At the AM05 level, ordered Ag2Si0.5Ge0.5Se2.5S0.5 (Cm) (remark: doubtful: it includes the strain energy of another functional's geometry) shows an energy of mixing ΔE_mix (reference states: Ag4SiGeSe6 and Ag4SiGeS6, both in space group Cm) of 13.93 meV per atom.